Calculated properties

| Crystal | Space group | System | Functional | Remark | Result | observed |
|---|---|---|---|---|---|---|
| Si3C | Imm2 | (110) surface, 6.5 Å film | r²SCAN | - | work function 4.7 eV | - |
| ZrTiS<sub>4</sub> (010) surface | P2<sub>1</sub>/m | 3.7 Å film | GGA-PBE | - | mean distance to the nearest neighbour 2.324 Å; distance between the film's outermost nuclei 3.382 Å; shortest distance between two atoms 2.220 Å | - |
| GeSb<sub>2</sub>S<sub>4</sub> | R3m | P<sub>S</sub> center (site 3 of 4), 1 in 16 | rev-vdW-DF2 | - | theoretical gap between filled and empty levels 0.000 eV | - |
| In5P2As3 | R3m | (11-20) surface, 6.4 Å film | MACE-MPA-0+D3(BJ) (machine-learned potential) | - | surface energy 0.7 J/m² | - |
| 3C-SiC | F-43m | (110) surface, 12.3 Å film, hydrogen-capped | GGA-PBE | - | surface energy relative to the bulk and H2 molecules -0.176 J/m² | - |
| Hf<sub>5</sub>ZrN<sub>6</sub> (100) surface | C2/m | 9.7 Å film | GGA-PBEsol | - | work function 3.1 eV | - |
| stishovite (SiO2) | P42/mnm | (001) surface, 6.7 Å film | r²SCAN+D3(BJ)-ATM | - | surface energy 3.2 J/m² | SiO2 (amorphous, fused silica): mean surface energy = 0.3 J/m² (approximate, solid-vapour) |
| half-Heusler LiGaSi | - | - | DFT-LDA | doubtful: the gap is so narrow that the bands may be crossed or inverted | theoretical band gap 0.1 eV | - |
| Ga3N2As | I-4m2 | - | PBE+D3 | - | density of states within about 0.2 eV of the Fermi level 0.098 states/eV per atom | - |
| NaScO2 | R-3m | Hf substituting for Sc, under +4.5% of biaxial strain in the (0001) plane, 14.3% Hf | GGA-PBEsol | - | lattice constant a 3.292 Å; lattice constant c 15.95 Å; mean distance from the doped site to its 6 nearest neighbours 2.136 Å; change in volume per atom 0.383 % | - |
| ZnS (zinc sulfide) | R3m | Vac<sub>Zn</sub><sup>×</sup> center (site 1 of 4), 32-atom cell | GGA-PBEsol | - | mean outward shift of the defect site's first shell of neighbours -0.070 Å; largest shift of a host atom 0.134 Å | - |
| Ca<sub>2</sub>CuO<sub>2</sub>Cl<sub>2</sub> (calcium copper oxychloride) | I4/mmm | (100)-oriented surface, 7.7 Å film | PET-OMat-S (machine-learned potential) | - | surface energy 0.6 J/m² | - |